First-principles data

DFT-r2SCAN predicts that AuAg3Ca2 (space group R-3m, No. 166) (fixed Ca2Pd3Au cell) has a lowest optical phonon at the zone centre (negative if imaginary) of 63.47 cm⁻¹.

PET-OMat-S (machine-learned potential) gives CdBeZn2S4 (space group P3m1) a lowest optical phonon at the zone centre (negative if imaginary) of 42.02 cm⁻¹.